formula  symmetry  system  lab value  functional  remark  result
ZnBaSb₂  #129  biaxial ε_∥ = +2.4%, (001) plane  -  HSE12s  -  calculated band gap 0.00 eV
Sn₂Rh  #225  -  -  HSE12s  -  elastic constant C44 33.01 GPa; Poisson's ratio (Hill average) 0.365; longitudinal speed of sound in a polycrystal 4.299 km/s; transverse speed of sound in a polycrystal 1.984 km/s; elastic Debye temperature 241.5 K
Fe₇Ti₂  #69  -  -  r2SCAN meta-GGA  doubtful  magnetic moment 1.62 μB/atom
Be₂MgS₃  #9  -  -  MS-PBEl  -  formation energy -1.18 eV/atom
Zn2Cd2SSe3  P-421m  -  -  SevenNet-0+D3(BJ) (machine-learned potential)  -  bulk modulus 59 GPa
C₆Br₄F₈N₂O₆  #2  -  -  HSE06+D3(BJ)  -  formation energy -0.74 eV/atom
BeNaSb  #129  same cell size and shape as NaBeAs  -  HSE06 hybrid DFT  -  mean distance to the nearest neighbour 2.590 Å; mean distance from the Sb site to its 4 nearest neighbours 2.430 Å
Sr2TiBiO6  R-3  -  -  r2SCAN+rVV10  -  density of states within about 0.2 eV of the Fermi level 0.224 states/eV per atom
MoCoGe  Pnma  at 6 GPa  -  DFT (PBEsol)  -  density of states within about 0.4 eV of the Fermi level 0.905 states/eV per atom
UBa₂Na₂O₂S₄  #2  biaxial ε_∥ = +4.5%, (001) plane  -  EV93  -  calculated band gap 1.41 eV
TaS2  Fmm2  started as Cmm2  TaS2 (phase not stated): formation enthalpy = -354 kJ/mol, or -1.223 eV/atom (298.15 K)  rVV10  -  formation energy -1.14 eV/atom
HfZrTi2As2  Cmmm  -  -  HSE06 hybrid DFT  -  density of states within about 0.4 eV of the Fermi level 0.416 states/eV per atom